First-principles data

MS2 run on TaVS₈ in P422, tetragonal, in the unit cell of TaNbS₈ (remark: doubtful) finished: net moment = 0.1 μB/atom
HSE06 run on spinel CdCr₂S₄ in Fd3̄m, cubic, biaxial ε_∥ = -0.5%, (001) plane finished: net moment = 0.9 μB/atom; vs measured: unstrained CdCr2S4 (spinel, Fd-3m): saturation moment per atom 0.843 μB